Simulation summary

Ga$_{2}$Si$_{2}$O$_{7}$ (P$\bar{1}$) by r2SCAN meta-GGA -> energy above competing phases 32 meV/atom
Cs$_{2}$PtHgCd (Immm) by r2SCAN meta-GGA -> energy above competing phases 40 meV/atom, states at Fermi level 0.39 per eV per atom
La$_{2}$TaON$_{3}$ (I4mm) by r2SCAN meta-GGA -> energy above competing phases -24 meV/atom
CsAu (Pnma) by r2SCAN+rVV10 -> energy above competing phases -26 meV/atom